Computed values

- AuSnSb [P-43m]: PET-OMAD-S (machine-learned potential) polycrystalline shear modulus in the Voigt-Reuss-Hill approximation 3.45 GPa, Hill Young's modulus E_H 10.21 GPa, elastic constant C11 97.55 GPa, elastic constant C12 71.70 GPa, elastic constant C44 0.79 GPa, Poisson's ratio ν_H in the Hill approximation 0.479
- SnTi3 [Pmmn], +2% uniaxial strain along [001], other dimensions held: PBEsol calculated band gap 0.0 eV
- Al2CrNb3C2 [P3m1]: PBEsol (remark: without LO-TO splitting) highest phonon wavenumber at q = 0 (without LO–TO splitting) 667 cm⁻¹
- W4Ta3 [R3m]: vdW-DF3-opt1 density of states N(E) averaged over approximately E_F ± 0.2 eV 0.561 states/eV per atom